First-principles data

DFT-r2SCAN run on hexagonal vanadium mononitride (VN) (P63/mmc, no. 194), at 9 GPa (remark: doubtful: it includes the strain energy of another functional's geometry) finished: enthalpy relative to the rock-salt phase = -79.87 meV/atom
PW91 run on hexagonal tantalum monocarbide (TaC) (P63/mmc, no. 194), at 3 GPa (remark: doubtful: it includes the strain energy of another functional's geometry) finished: enthalpy relative to the rock-salt phase = 194.2 meV/atom
DFT-r2SCAN run on hexagonal germanium monosulfide (GeS) (P63mc, no. 186), at 2 GPa finished: enthalpy relative to the rock-salt phase = 190.5 meV/atom
DFT-PBE run on hexagonal germanium monoselenide (GeSe) (P63mc, no. 186), at 2 GPa finished: enthalpy relative to the rock-salt phase = 164.0 meV/atom
DFT-PBE run on hexagonal barium selenide (BaSe) (P63/mmc, no. 194), at 0.5 GPa, started as P63/mmc (remark: doubtful: it includes the strain energy of another functional's geometry) finished: enthalpy relative to the rock-salt phase = 63.48 meV/atom